DFT results

cubic zirconium ruthenium boride (ZrRu3B) in Pm-3m
functional: r2SCAN
calculated band-gap energy: 0.00 eV